According to B2GP-PLYP-D3(BJ)//ωB97X-D3(BJ), the gas-phase ion-pair formation e⁻ + Co(allyl)(CO) → Co(allyl)⁻ + CO⁺ + e⁻ (remark: not checked against measurements; the double hybrid and the other functionals disagree; a ground state's spin is unsure; an electronic state is unsure) has a thermodynamic threshold (T = 0 K) of 16.06 eV. According to r2SCAN-D4//ωB97X-D3(BJ), the gas-phase dissociative electron attachment e⁻ + ZnEtPh → ZnPh⁻ + C2H5 (remark: not checked against measurements) has a thermodynamic threshold (T = 0 K) of 1.56 eV. According to B2GP-PLYP-D3(BJ)//ωB97X-D3(BJ), the gas-phase ion-pair dissociation e⁻ + ZnH(NiPr₂) → Zn(NiPr₂)⁺ + H⁻ + e⁻ (remark: not checked against measurements; a ground state's spin is unsure) has a thermodynamic threshold (T = 0 K) of 9.86 eV. According to r2SCAN-D4//ωB97X-D3(BJ), InCl₃⁻ formation from gaseous InCl₃(AsH₃) by electron-induced dipolar dissociation with loss of AsH₃⁺ (remark: not checked against measurements) has a thermodynamic threshold (T = 0 K) of 7.77 eV.